DFT results

[DFT-r2SCAN] cubic ZrWTc2 (110) (No. 225): WF = 4.45 eV
[DFT-r2SCAN] monoclinic AuSi15B8P8 (No. 5): net magnetic moment μ = 0.00 μ_B/atom
[HSE06, on the structure from r2SCAN] cuspidine-type Gd4Ga2O9: electronic part of the relative permittivity (ε_el) = 3.57
[DFT-HSE06] orthorhombic Lu2TiO5 (No. 63): average volume per atom = 13.9 Å^3/atom